Simulation summary

[r2SCAN+rVV10] α-cristobalite SiO2(101) with 4.9 single silanols per nm², band of the torsion of NH2 bonded to Mo (mixed with the skeletal bend at Mo bonded to two Cl, N and two O; wag of NH2 bonded to Mo; one mode per cell) at the reacting site after the step O-MoOCl3* + NH3 → O-MoOCl2(NH2)* + HCl (earlier: MoOCl4 binds at O-H and loses Cl as HCl), 1.6 nm² cell (remark: the product may have lower forms; less sure, as it couples to atoms that were held): relative weight of the specified vibration in the band = 49 %